Simulation summary

compound & case & method & remark & quadrupole coupling eQVzz/h of ¹⁴N [MHz] \\
\hline
GaN (gallium(III) nitride) & As substituting for N adjacent to Fe substituting for Ga ($\mathrm{As_{N}}$–$\mathrm{Fe_{Ga}}$), charge +1, spin 2, about C3v symmetry, nucleus: N with 1 Fe at 1.91 Å and 3 Ga at 1.95 to 1.98 Å, 1.91 Å from the atom with the most spin, mean of 3 alike & r2SCAN on HSE06 geometries & may be spin-contaminated; the sign means little, as η is near 1 & 0.56 \\